Computed values

r²SCAN gives Sc2Si2O7 (#14) a K_0 of 160 GPa.

HSE06 gives Sr3CaB8O16 (P-1) a computed band gap E_g of 7.48 eV.

r²SCAN gives Sn6GeAs7 (R-3) a calculated density of 6.71 g/cc, an energy above the lowest-energy combination of other phases of 63 meV/atom, a cohesive energy (E_coh) of 3.12 eV per atom and a total DOS at the Fermi energy of 0.31 per eV per atom.

r²SCAN predicts that the (110) surface of TiTaB2 (Pmmm) has a surface energy γ of 3.17 J/m^2.

r²SCAN gives AgGa2AsS2 (#36) a shear modulus of elasticity of 26 GPa and an elastic modulus of 70 GPa.

r²SCAN gives the (116) surface of LiAl2AsS2 (I-4m2) a surface energy γ of 0.66 J/m^2.

r²SCAN gives Ni2Be11 (#217) a net magnetization of 0.00 μB per atom.

r²SCAN gives ScPt3B (#99) a formation energy from the elements of -0.90 eV per atom.

r2SCAN+rVV10 predicts that Hg2GaTe3I (#4) has an atomic volume of 34.1 A^3/atom.

DD-RSH-CAM with spin-orbit coupling predicts that 3R-CuAlO2 has a computed E_g^dir − E_g (DD-RSH-CAM) of 0.89 eV.

r²SCAN predicts that a (100) slab of Zr5N4 (#65) has a WF of 2.64 eV.

r²SCAN predicts that a (112) slab of TiAl7 (#123) has a surface energy γ of 1.01 J/m^2.

r²SCAN gives LaLu(BO3)2 (#2) a net magnetization of 0.00 μB per atom.

r²SCAN predicts that Cs4KTlTi2O7 (#4) has a shear modulus of elasticity of 9.8 GPa and an elastic modulus of 25.7 GPa.

vdW-DF-cx gives RhSCl (#164) a calculated density of 5.14 g/cc and an energy above the lowest-energy combination of other phases of -7 meV/atom.

rev-vdW-DF2 gives ordered Ag4Br0.5Cl0.5 (#38) a barrier height for layer gliding of 5.97 meV/Å^2 and a sliding energy barrier (higher value if there are two interlayer gaps) of 5.97 meV/Å^2.

r²SCAN predicts that Ti3O2 (#167) has a formation energy from the elements of -2.26 eV per atom.

r2SCAN with the gap of HSE06, with independent particles gives PbO (#129) (gap: HSE06, wavelength: 248, period: 100, width: 30, height: 225) an optical constant n of the film at a wavelength of 248 nm of 2.92 and an optical constant k of the film at 248 nm of 2.05.

r2SCAN+rVV10 predicts that a (110) slab of ordered Cd0.375Zn0.625Br2 (#10) has a surface energy γ of 0.23 J/m^2.

HSE06 predicts that GdY3O6 (#206) has a computed band gap E_g of 5.49 eV.

r²SCAN predicts that half-Heusler HfCoSb (F-43m) has a K_0 of 153 GPa.

HSE06 predicts that chrisstanleyite Ag2Pd3Se4 (temperature: 300) (remark: k-mesh untested) has a κ_ph at 300 K along the most thermally conductive direction, from the BTE at the HSE06 level of 1.47 W/m-K, a mean phonon thermal conductivity κ_ph at 300 K for isotopically pure material (Boltzmann transport, HSE06) of 1.30 W/m-K, an a-axis lattice thermal conductivity at 300 K (BTE, HSE06) of 1.26 W/m-K, a HSE06-BTE κ_l ∥ b at 300 K of 1.20 W/m-K and a phonon thermal conductivity along c at 300 K from Boltzmann transport calculations with the HSE06 hybrid functional of 1.47 W/m-K.

r²SCAN predicts that the (3-1-21) surface of Mg3Cd3In (R3) has a surface energy γ of 0.48 J/m^2.

r2SCAN+rVV10 gives a (110) slab of Mg2Cd8Sb3As17 (#5) a surface energy γ of 0.66 J/m^2.

r2SCAN+rVV10 predicts that NaBiGeS4 (#126) has a net magnetization of 0.00 μB per atom.

HSE06 predicts that Ac2ScAlO6 (#12) has a computed E_g (direct) of 5.56 eV.

r2SCAN, from the Fermi surface predicts that Ti3PdN (Pm-3m) has a direction-averaged plasma frequency of 3.44 eV.

r²SCAN predicts that Tl2MgNiGaAl9F36 (#2) has a calculated density of 4.03 g/cc, an energy above the lowest-energy combination of other phases of 4 meV/atom and a cohesive energy (E_coh) of 5.10 eV per atom.

Meep, on r2SCAN+rVV10 predicts that Ru4GaGe3 (#229) has an image contrast of the mask's dense lines of 99.0 % and a mask's best-focus shift between two pitches of 7.9 nm.

PBEsol predicts that NiPdP4 (#10) has a computed band gap E_g of 0.00 eV.

r²SCAN predicts that Sr2ZrTi(BO3)4 (R-3) has an atomic volume of 11.7 A^3/atom.

r²SCAN predicts that Mg3Ga2Al2B8 (#164) has a shear modulus of elasticity of 97 GPa and an elastic modulus of 237 GPa.